1. CsKLi2ZrSe4 (P2), -1% uniaxial strain along [100]: DD-PBE0 calculated lowest direct bandgap 4.183 eV
2. intermetallic TiRhNiCu (Pmmm): HSE06 V/N 13 Å^3/atom
3. BeAg2GeTe4 (I-42m): r²SCAN heat of formation -0.1 eV/atom
4. intermetallic CrGa2 (P6/mmm): HSE06 V/N 17 Å^3/atom
5. LaThN2I (P2_1/m), external pressure of 1 GPa: PBEsol lowest ω_opt(Γ) (< 0 if imaginary) 42.59 cm⁻¹
6. AgTeF6 (Fm-3m): LDA heat of formation -1.8 eV/atom
7. ordered Ge0.5Sn0.5VC (P3m1): r2SCAN+SOC total magnetic moment per atom 0.6 μB per atom
8. ordered ZnS0.75Se0.25 (I4/mmm): LDA near-Fermi-level density of states (DOS, window half-width ≈ 0.2 eV) 0.299 states/eV per atom